With optB88-vdW//rev-vdW-DF2, we obtain for the reaction Ir(EtCp)(cod)* → Ir(cyclo[CCH2CH2CHCHCH2CH2CH])(EtCp)* + H* on Si-terminated IrSi(011) (axes b < a < c) (cod: 1,5-cyclooctadiene) (remark: this method puts whole depositions too far uphill) a reaction energy (each species adsorbed separately) of -0.49 eV.
With DFT-r2SCAN, we obtain for an O atom (bonded to 2 In, 1 Ga and 1 Zn; 3.55 Å from the defect) at an O vacancy (charge 0; the missing O was bonded to 2 In and 1 Zn; nearest metals Zn at 1.7 Å, In at 1.9 Å, In at 2.4 Å, Zn at 2.9 Å and Zn at 3.1 Å) in amorphous phase of InGaZnO₄ (270 K/ps quench) (remark: not checked against measurements; a learned potential made the glass; with the core hole its sign may differ) an initial-state O 1s binding-energy shift (relative to its element's mean in the defect-free film) of 0.57 eV and an initial-state O 1s binding-energy shift (relative to the same atom without the defect) of 0.22 eV.
Calculations on the second intermediate in the aqueous cleavage of the Ge-Ge bond of Ge(GeH3)(OH)2-GeH3 (a cluster model of germanium) by HF with H3O⁺ (3 further explicit waters, etchant at 1 mol/L, its parts already together, associative path; at this point: with the bond broken and a new group on the center) with ωB97M-V/SMD//B3LYP-D4 yield an intrinsic atomic orbital charge on the central Ge of 1.39 e, an intrinsic atomic orbital charge on the leaving Ge of -0.34 e and a Ge-F Wiberg bond order (new bond) of 0.59.
With scalar-relativistic PBE0, we obtain for an isolated pair of neutral Sc and La atoms (lowest electronic state found, head-on collision, by centre-of-mass energy) (remark: not checked against measurements) a distance of closest approach (at 1 eV) of 1.980 Å, a distance of closest approach (at 3 eV) of 1.875 Å, a distance of closest approach (at 10 eV) of 1.674 Å, a distance of closest approach (at 30 eV) of 1.423 Å, a distance of closest approach (at 100 eV) of 1.125 Å and a distance of closest approach (at 300 eV) of 0.863 Å.
Calculations on TaBr₂(a) + H(a) → TaBr(a) + HBr(a) on an ε-TaN(10-11) slab terminated by N atoms with RPBE//rev-vdW-DF2 (remark: only an estimate, as no saddle converged) yield an activation barrier from the separately adsorbed reactants of 2.97 eV.
Calculations on the addition WO₂Cl₂(g) + H₂O(g) → WO(OH)₂Cl₂(g) with ωB97M-V//ωB97X-D3(BJ) yield a Eckart tunneling factor at the highest transition state (100 °C) of 6.1, a Eckart tunneling factor at the highest transition state (200 °C) of 2.8, a Eckart tunneling factor at the highest transition state (300 °C) of 2 and a Eckart tunneling factor at the highest transition state (400 °C) of 1.6.
With CCSD(T)//ωB97X-D3(BJ), we obtain for the electron-impact fragmentation of InF₃ gas into the cation InF₂⁺ and the atomic anion F⁻ (remark: not checked against measurements) a thermochemical threshold energy at 0 K of 10.09 eV.
With one-shot HSE06 on r2SCAN+rVV10 orbitals and geometries, we obtain for an isolated slab with 8 metal-atom layers built from bulk P21/c ZrO₂ in the (-101) orientation (double-sided NH₃ adsorption, 3 per side per 35 Å² cell) (remark: not checked against measurements; the lowest empty level may be a vacuum state; some molecules are loosely bound and turn easily; sensitive to the arrangement of H; the k-mesh can miss a band edge) an electron affinity (face with the higher vacuum level) of 1.11 eV, an electron affinity (face with the lower vacuum level) of 0.63 eV and a theoretical band gap (counting any surface states) of 4.32 eV.
With DFT-r2SCAN, we obtain for the fcc-Ag₀.₉₁₇In₀.₀₈₃ random alloy a lattice constant a of 4.133 Å, a mean Ag-Ag bond length of 2.918 Å, a mean Ag-In bond length of 2.942 Å and a mean In-In bond length of 3.019 Å.
Calculations on the gas-phase dissociative ionization e⁻ + TaCl5(NH3) → TaCl4(NH3)⁺ + Cl + 2 e⁻ with B2GP-PLYP-D3(BJ)//ωB97X-D3(BJ) (remark: not checked against measurements) yield a thermochemical threshold energy at 0 K of 10.43 eV.
With r2SCAN + transition-state theory with r2SCAN vibrations, we obtain for the Zr atom adsorbed on the Si/Zr-terminated (001) surface of C49 ZrSi₂ (without surface reconstruction) (remark: this method missed its lab check on pure metals' adatoms; its lowest form is Zr on Si's site plus Si adatom; a lower path may exist; uses lower magnetic states in which it wasn't relaxed; this ideal face wouldn't be stable in equilibrium) a log10 of the defect's own diffusion coefficient in cm²/s at 300 °C (along [100]) of -14.1, a log10 of the surface mass-transport diffusivity δD in cm³/s at 100 °C (along [100], stoichiometric crystal) of -53.8, a log10 of the surface mass-transport diffusivity δD in cm³/s at 300 °C (along [100], stoichiometric crystal) of -38.4 and a log10 of the surface mass-transport diffusivity δD in cm³/s at 400 °C (along [100], stoichiometric crystal) of -34.2.
Calculations on Ni adatom on free-standing monolayer 2H-MoS₂ with r2SCAN+rVV10 + spin-orbit coupling (remark: such values missed their lab check) yield a transition level above valence band (+1/0) of -0.01 eV, a transition level below conduction band (+1/0) of 1.74 eV and a transition level relative to the vacuum level (+1/0) of -6.13 eV.
With PBEsol on rescaled r2SCAN geometries, we obtain for a free-standing (11-20) nanofilm (thickness 1.76 nm) of Ru [P6₃/mmc, No. 194] (13-atomic-layer-thick film) (remark: this method missed its lab check on elements' work functions) a work function of 4.51 eV.
Calculations on the reaction O-H* + WCl5 → O-WCl4* + HCl at a full inhibitor layer of (dimethylamino)trimethylsilane (bound by SiMe3(NMe2) + H* → SiC3H9* + C2H7N; 2.7 per nm²) on amorphous Al2O3 with 7.2 OH per nm² (1.11 nm² cell) with rev-vdW-DF2//r2SCAN+rVV10 (remark: not checked against measurements; from a constrained structure, not a true saddle; one patch of a glass that a learned potential made; the slab has a lower form) yield a transition-state energy (relative to the separated reactants) of 0.91 eV, an activation barrier (from the adsorbed state) of 1.48 eV and a shift of the transition-state energy by the inhibitor (inhibited less uninhibited surface, each at its best site) of 2.11 eV.
With DFT-r2SCAN, we obtain for the complex formed by a H interstitial defect and a B atom occupying a Si lattice site in beta-Si₃N₄ (total magnetic moment 1 μB for q = -1 and 0 μB for q = -2, metastable configuration at q = -2) (remark: one charge is never the lowest (negative U); it has rearranged away from the named sites; the pair isn't bound at some charges; such energies were too low in their lab check) a vertical emission energy if radiative (electron capture at charge -1) of 0.66 eV, a vertical photoionization energy (electron release from charge -2) of 4.25 eV, a vertical emission energy if radiative (hole capture at charge -2) of 0.74 eV and a vertical photoionization energy (hole release from charge -1) of 4.33 eV.
Calculations on the decomposition of surface-bound AlH₃Br to surface-bound AlH₃ and bromine adatom on Mo(110) with harmonic transition-state theory on RPBE//rev-vdW-DF2 (remark: a bond is so stretched that an adsorbate may be little more than its pieces; no saddle, as the path falls straight to the products; further bonds break past the saddle) yield a log10 of the forward rate constant in s⁻¹ (200 °C) of 11.8, a log10 of the forward rate constant in s⁻¹ (300 °C) of 12.0 and a log10 of the forward rate constant in s⁻¹ (400 °C) of 12.1.
Calculations on a lone Al ad-atom on Au(111) with transition-state theory on r2SCAN+rVV10 (remark: this method missed its lab check on barriers) yield a rate per path of hopping in the easiest direction (25 °C) of 1.3e+11 s⁻¹.
Calculations on a free-standing (001) film of 4 cation layers cut from β (C2/m) Ga2O3 (indexed on a 12.2 × 3.0 × 5.8 Å cell, bare) with r2SCAN+rVV10 (remark: not checked against measurements; it may have no barrier to the lower form; only metastable) yield a polar displacement of the cations relative to the anions in the film's middle (in-plane magnitude) of 0.059 Å and a polar displacement of the cations relative to the anions in the film's middle (out-of-plane magnitude) of 0.030 Å.
With binary-encounter-Bethe (BEB) theory on Hartree-Fock orbitals with an ωB97M-V threshold, we obtain for gaseous thiophene (remark: not checked against measurements) an electron energy at the peak of the ionization cross section of 70 eV.
With r2SCAN+rVV10, we obtain for the band of the bend of OH bonded to Si (mixed with the Si-O stretch of OH bonded to Si; motion of the slab's own bonds; the lower in wavenumber of 2 such; one mode per cell) at the reacting site before the step O-SiHCl2* + H2O → O-SiHCl(OH)* + HCl (earlier: SiHCl3 binds at O-H and loses Cl as HCl) on amorphous SiO₂ with a surface OH density of 4.1 nm⁻² (1.5 nm² supercell) (remark: one small patch, and a learned potential made the glass) a share of the named motion in the band of 36 %.
Calculations on atomic hydrogen overlayer on the cobalt (0001) surface (0.85 nm² surface supercell) with rev-vdW-DF2 yield a work function (9.4 per nm²) of 5.21 eV, a mean Bader charge per adsorbate (9.4 per nm²) of -0.29 e, a work function (11.8 per nm²) of 5.20 eV, a mean Bader charge per adsorbate (11.8 per nm²) of -0.28 e, a work function (14.1 per nm²) of 5.16 eV and a mean Bader charge per adsorbate (14.1 per nm²) of -0.27 e.
With DD-PBE0, we obtain for O-vacancy defect in a-In-Ga-Zn-O of metal composition In:Ga:Zn = 1:1:4 (atomic) (156-atom cell, configuration 2, Fermi energy at the conduction band edge, ½O₂ reference) (remark: a learned potential made the glass; not checked against measurements) a formation energy at the most stable site (charge 0) of 2.76 eV.
With DFT-HSE06, we obtain for Si on Hf's site in monoclinic HfO2 [P21/c] (charge -1, spin 1/2, about C1 symmetry, nucleus: O with 1 Si at 1.67 Å and 2 Hf at 2.10 to 2.18 Å, 1.67 Å from the atom with the most spin) a principal ¹⁷O hyperfine value (smallest in size) of -39.8 MHz, a principal ¹⁷O hyperfine value (middle in size) of -40.7 MHz, a principal ¹⁷O hyperfine value (largest in size) of -67.6 MHz and a core-polarization part of the isotropic ¹⁷O hyperfine coupling of 6.50 MHz.
Calculations on the reaction OH* + aniline → NHPh* + H2O on Si0.5Ge0.5(100), with OH on each dimer's Si and H on its Ge, on alternate sides of the row (1.22 nm² cell, gas at 10 Pa) with transition-state theory on HSE06-D3(BJ)//r2SCAN+rVV10 (remark: not checked against measurements; one random arrangement of the alloy; with estimated vibrations) yield a Arrhenius activation energy of desorption of the gaseous product (250 °C) of 0.55 eV and a log10 of the rate constant of desorption of the gaseous product in s⁻¹ (250 °C) of 11.1.
With ωB97M-V/SMD//B3LYP-D4 with 12 explicit outer waters and a learned potential's vibrations, we obtain for the aqueous conversion of [Hg(OH)2(H2O)] (T-shaped, singlet) to [Hg(OH)2] (linear, singlet) (H₂O(l) used to balance the equation) (remark: not checked against measurements; unsure by about 10 kJ/mol) a standard Gibbs energy change at 25 °C of 4.0 kJ/mol.
Calculations on Pca21-phase ZrO₂ containing Ce on 12.5% of the cation sites, the dopants grouped on adjacent sites (zero stress, Zr₂₈Ce₄O₆₄ supercell, single domain, axis 1 ∥ long axis, axis 3 ∥ P (fluorite reference)) with DFT-HSE06 (remark: not checked against measurements) yield a piezoelectric constant d33 of -1.8 pm/V, a piezoelectric constant d31 of -4.3 pm/V, a piezoelectric constant d32 of -2.5 pm/V, a piezoelectric constant d15 of -3.6 pm/V, a piezoelectric constant d24 of 7.7 pm/V and a piezoelectric constant d33,f of a clamped film (along c) of -3.73 pm/V.
With PBE0-D3(BJ), we obtain for the gas-phase reaction TeCl(SH) → TeCl + SH a Te-S distance to the leaving ligand in the reactant of 2.345 Å, a total Wiberg-Mayer bond order to the leaving ligand of 1.07, a relaxed force constant of the bond that breaks of 219 N/m, a Bader charge on the leaving ligand in the reactant of -0.25 e and an electronic dissociation energy to unrelaxed fragments of 258 kJ/mol.
Calculations on oxygen vacancy in amorphous gallium–zinc oxide (Ga:Zn atomic ratio 1:5) (averaged over 6 sites whose O site has 1 Ga and 2 Zn neighbours) with DFT-HSE06 (remark: a learned potential made the glass; probably too shallow; leaves out levels buried in the valence band) yield a filled Kohn-Sham defect level relative to the conduction band minimum (charge 0) of -1.65 eV.
Calculations on fluorine interstitial (F_i) in amorphous In-Zn oxide with In:Zn = 5:1 (fluoride bridging three In atoms when the charge is -1, In–F bonds 2.12 Å, 2.19 Å and 2.35 Å long, E_F at the conduction band bottom, F chemical potential taken from ½F₂) with DD-PBE0 (remark: a learned potential made the glass; not checked against measurements; one site in one model) yield a formation energy (charge -1) of -3.42 eV.
With HISS, we obtain for near-interface V_O, amorphous HfO₂ on 1L WS₂ (2.1 Å into the amorphous HfO2 from interface 1, total charge +1, reaction: H in the O vacancy → the vacancy + H on a nearby anion) (remark: one path at one site in one model; the products have a lower arrangement; not checked against measurements) a reverse barrier of 0.38 eV and a reaction energy (final less initial state) of 2.37 eV.
With HSE06+D3(BJ), we obtain for an O dangling bond with a single Si back neighbor near the interface of an amorphous SiO₂ film on monolayer MoS₂ (depth in a-SiO₂ = 0.5 Å, relative to interface 1) (remark: one site in one model) a net spin moment (charge state 0) of 1 μB, a length of the O atom's shortest bond, to Si (charge state 0) of 1.613 Å, an intrinsic atomic orbital (IAO) charge of the O atom (charge state 0) of -0.82 e and a largest Hirshfeld spin of one atom, on O (charge state 0) of 0.37 μB.
Calculations on rock-salt TaC [Fm-3m, No. 225] with RPBE + Boltzmann transport (remark: the same calculation in r2SCAN missed its lab check; the phonons aren't converged; the mean free path is too short for Boltzmann transport to be reliable) yield an electron mean free path at 295 K, as ρλ over the phonon-limited resistivity of 3.87 nm and a current-weighted electron mean free path at 295 K of 3.99 nm.